monoclinic hafnium(IV) oxide [P2₁/c, no. 14], Li interstitial, net spin 0 μB at charge +1 and 1 μB at charge 0 by DFT-HSE06 (remark: one charge is never the lowest (negative U)) => ε(+/0) − E_v 5.44 eV, E_c − ε(+/0) 0.28 eV